Simulation summary

## amorphous InGaO_x (In/Ga = 1/1), O atom (neighbours Ga at 1.89 Å (which has 5 O), Ga at 1.92 Å (4 O), In at 2.26 Å (6 O), In at 2.26 Å (5 O)), defect-free, melt-quenched sample 4
HSE06 ΔSCF on r²SCAN geometries results
remark: not checked against measurements; a learned potential made the glass
core-level O 1s binding-energy shift (relative to its element's mean in the defect-free film): 0.83 eV

## In-Ga-Zn oxide (amorphous, 5:1:3 metal atomic ratio), O atom (neighbours Ga at 1.82 Å (which has 4 O), In at 2.19 Å (6 O), In at 2.21 Å (6 O); 2.72 Å from the defect) at an O vacancy holding one H (charge +1; as H on metal; the missing O was bonded to 2 In and 1 Zn; nearest metals In at 2.1 Å, In at 2.1 Å, Zn at 2.2 Å, In at 3.2 Å and Zn at 3.2 Å)
LAK ΔSCF on r²SCAN geometries results
remark: not checked against measurements; a learned potential made the glass; without the cell's charged background, about 0.2 eV higher per unit of positive charge
core-level O 1s binding-energy shift (relative to its element's mean in the defect-free film): 0.23 eV

## a-InGaZnO4, O atom (of a hydroxyl; neighbours Ga at 1.85 Å (which has 4 O), Ga at 2.01 Å (6 O); H at 1.006 Å; 1.01 Å from the defect) at interstitial H (charge -1; as a hydroxyl; nearest metals Ga at 2.2 Å, Ga at 2.5 Å, Ga at 2.7 Å, Zn at 2.8 Å and In at 3.0 Å)
HSE06 ΔSCF on r²SCAN geometries results
remark: a learned potential made the glass; metals trap two of the electrons, and in HSE06 such forms are almost never as stable as charge +1; includes a lasting rearrangement of the glass; without the cell's charged background, about 0.2 eV higher per unit of positive charge
core-level O 1s binding-energy shift (relative to its element's mean in the defect-free film): 0.18 eV

## fluorinated MgO(111), with 13.1 bridging F per nm², O atom (bonded to O and 3 Mg of the surface) of adsorbed atomic O, adsorbed at a surface density of 1.09 × 10¹⁴ per cm²
HSE06 ΔSCF on r²SCAN+rVV10 geometries results
remark: not checked against measurements; a bond of the surface opens
core-level O 1s binding-energy shift (relative to O bonded to 2 H in gaseous H2O): -1.06 eV

## 0.25 ML O(hcp)/Ru(0001)-(2×2), O atom (bonded to C, and to 2 Ru of the surface; accepting an H bond from O) of intact adsorbed hexafluoroacetylacetone (enol), adsorbed at a surface density of 0.99 × 10¹⁴ per cm²
RPBE ΔSCF on r²SCAN+rVV10 geometries results
remark: not checked against measurements
core-level O 1s binding-energy shift (relative to O bonded to C in gaseous Hhfac, after adding the adsorbate-free surface's work function): -2.80 eV

## 2H-tungsten diselenide (P63/mmc, #194), oxygen on the selenium site neighboring nitrogen on the selenium site, 2H polytype, at the measured lattice, charge -1, atom: O with 3 W at 2.09 Å and 1 N at 2.40 Å, part of the defect
PBEsol ΔSCF on r²SCAN geometries results
remark: such values missed their lab check
core-level O 1s binding-energy shift (relative to O on Se's site at charge 0): -0.73 eV

## TiN(001)/m-HfO2(010)/TiN(001) (+3.7 O/nm²), O atom (bonded to 2 Hf at 2.08 to 2.14 Å and 1 Ti at 2.08 Å; 2.5 Å from the defect's centre; 2.0 Å into the monoclinic HfO2(010) from the electrode's outer plane) at an O vacancy (2.0 Å into the monoclinic HfO2(010) from the electrode's outer plane) in a stack
r²SCAN ΔSCF results
remark: atoms' shifts narrowly missed their lab check; one small model of the interface; a lower structure may be missing; the shift's zero is unsure by a few tenths of an eV
core-level O 1s binding-energy shift (relative to the mean line 3 to 5.5 Å from the metal in the monoclinic HfO2(010) without the defect): -0.43 eV

## a-Al2O3/ZnO(11-20) heterostructure, O atom (bonded to 3 Al at 1.79 to 2.09 Å and 1 Zn at 2.10 Å; 0.7 Å into the amorphous Al2O3 from the interface) in a stack
PBEsol ΔSCF on HSE06 geometries results
remark: atoms' shifts narrowly missed their lab check; one small model of the interface; includes this model's interface dipole
core-level O 1s binding-energy shift (relative to the mean line inside the ZnO): 0.78 eV
initial-state part of the O 1s shift (relative to the mean line inside the ZnO): -0.08 eV
final-state (screening) part of the O 1s shift (relative to the mean line inside the ZnO): 0.86 eV

## a-Ga2O3, O atom (of a hydroxyl; neighbours Ga at 1.78 Å (which has 4 O); H at 0.978 Å; 0.98 Å from the defect) at interstitial H (charge -1; as a hydroxyl; nearest metals Ga at 2.4 Å, Ga at 2.7 Å, Ga at 2.8 Å, Ga at 2.9 Å and Ga at 3.1 Å)
r²SCAN ΔSCF results
remark: a learned potential made the glass; metals trap two of the electrons, and in HSE06 such forms are almost never as stable as charge +1; without the cell's charged background, about 0.2 eV higher per unit of positive charge
core-level O 1s binding-energy shift (relative to its element's mean in the defect-free film): -0.17 eV

## low quartz (silica), oxygen vacancy defect neighboring magnesium on the silicon site, charge 0, atom: O with 3 Si at 1.77 to 1.82 Å, 1.8 Å from the defect
PBEsol ΔSCF on r²SCAN geometries results
remark: such values missed their lab check; an unsure alignment
core-level O 1s binding-energy shift (relative to the perfect crystal): 2.37 eV

## In-Ga-Zn oxide (amorphous, 1:1:2 metal atomic ratio), O atom (of a hydroxyl; neighbours Zn at 2.03 Å (which has 4 O), Zn at 2.17 Å (3 O), In at 2.22 Å (6 O); H at 0.971 Å; 0.97 Å from the defect) at interstitial H (charge -1; as a hydroxyl; nearest metals Zn at 2.3 Å, Zn at 2.4 Å, In at 2.5 Å, Zn at 2.8 Å and Zn at 3.1 Å)
LAK ΔSCF on r²SCAN geometries results
remark: a learned potential made the glass; metals trap two of the electrons, and in HSE06 such forms are almost never as stable as charge +1; without the cell's charged background, about 0.2 eV higher per unit of positive charge
core-level O 1s binding-energy shift (relative to its element's mean in the defect-free film): 1.15 eV

## In-Ga-Zn oxide (amorphous, 2:1:2 metal atomic ratio), O atom (of a hydroxyl; neighbours Ga at 1.96 Å (which has 5 O), In at 2.25 Å (6 O), In at 2.43 Å (5 O); H at 0.991 Å; 0.99 Å from the defect) at interstitial H (charge -1; as a hydroxyl; nearest metals Ga at 2.3 Å, In at 2.4 Å, In at 2.6 Å, Zn at 2.7 Å and In at 2.9 Å)
LAK ΔSCF on r²SCAN geometries results
remark: a learned potential made the glass; metals trap two of the electrons, and in HSE06 such forms are almost never as stable as charge +1; without the cell's charged background, about 0.2 eV higher per unit of positive charge
core-level O 1s binding-energy shift (relative to its element's mean in the defect-free film): 1.33 eV

## a-Al2O3/a-In3GaZn2O8 stack, O atom (bonded to 3 Al at 1.73 to 2.07 Å; 4.2 Å into the amorphous Al2O3 from the interface) in a stack
HSE06 ΔSCF results
remark: atoms' shifts narrowly missed their lab check; one small model of the interface; includes this model's interface dipole
core-level O 1s binding-energy shift (relative to the mean line inside the amorphous In3GaZn2O8): 0.37 eV

## bare Cu(111), O atom (in NO; bonded to N) of reacted FNO (split into F (on Cu) and NO (on Cu)), coverage 1.14 per nm²
PBEsol ΔSCF on r²SCAN+rVV10 geometries results
remark: not checked against measurements; other products may be lower
core-level O 1s binding-energy shift (relative to O bonded to N in gaseous FNO, after adding the adsorbate-free surface's work function): -8.02 eV

## orthorhombic Hf0.5Zr0.5O2(100)/amorphous SiO2 stack, O atom (bonded to 1 H at 0.97 Å, 1 Zr at 2.13 Å and 1 Hf at 2.18 Å; bonded to the added H; 1.1 Å into the orthorhombic Hf0.5Zr0.5O2 from the interface) at interstitial H (charge +1; 0.4 Å into the orthorhombic Hf0.5Zr0.5O2 from the interface) in a stack
HSE06 ΔSCF results
remark: atoms' shifts narrowly missed their lab check; one small model of the interface; the alloy is an ordered stand-in
core-level O 1s binding-energy shift (relative to the mean line inside the orthorhombic Hf0.5Zr0.5O2 without the defect): 2.31 eV

## non-crystalline Al2O3 carrying 7.2 OH per nm² of surface, O atom (bonded to C, and to Al of the surface; accepting an H bond from O) of intact adsorbed acetylacetone (enol), adsorbed at a surface density of 0.90 × 10¹⁴ per cm²
PBEsol ΔSCF on r²SCAN+rVV10 geometries results
remark: not checked against measurements; one small patch, and a learned potential made the glass; the surface is metastable, as it has a lower form
core-level O 1s binding-energy shift (relative to O bonded to C in gaseous Hacac): 0.64 eV